First-principles data

Compound, Space group, System, Theory, Remark, Result
MnGe4S5, I4, "collinear AFM, moments changing sign from one (110) plane to the next", PBEsol, -, ρ 4.514 g/cm3; average nearest-neighbor distance 2.537 angstrom
AlTi3Zr3Hf, P3m1, -, PET-OMAD-S (machine-learned potential), -, lowest zone-center optical phonon frequency (negative if imaginary) 52.00 cm-1
Ge3N, Cmmm, -, LAK, doubtful: it includes the strain energy of another functional's geometry, enthalpy of formation 0.5 eV atom⁻¹
Ni2PdCo3, P3m1, -, EAM (force field), -, atomic volume 12 A^3/atom